Computed values

Calculations on Ti6CN5 [C2/m, monoclinic] ((100) plane strained biaxially by +2%) with MACE-MPA-0 (machine-learned potential) yield an energy relative to the unstrained cell of 12.77 meV/atom and a mean in-plane stress, positive in tension of 10.41 GPa.
With PET-OMat-S+D3(BJ) (machine-learned potential), we obtain for defect chalcopyrite ZnGa2Se4 [I-4] (+3% biaxial strain in the (001) plane) an energy relative to the unstrained cell of 7.476 meV/atom and a mean in-plane stress, positive in tension of 1.592 GPa.
With PET-OMat-S (machine-learned potential), we obtain for Al5GaN6 [P31m] (-1.5% uniaxial strain along [0001]) an energy relative to the unstrained cell of 2.635 meV/atom and a uniaxial stress, positive in tension of -5.040 GPa.
With Stillinger-Weber (force field), we obtain for ZnS [P63mc] (+3% biaxial strain in the (0001) plane, other dimensions held) an energy relative to the unstrained cell of 16.73 meV/atom and a mean in-plane stress, positive in tension of 4.517 GPa.